formula & symmetry & theory & remark & formation energy referenced to the Pmmn phases of Cr$_2$CuN and Cr$_2$CuC [meV/atom] \\
\hline
CCr$_4$Cu$_2$N & Pmm2 & DFT-LDA & doubtful: it includes the strain energy of another functional's geometry & 6.201 \\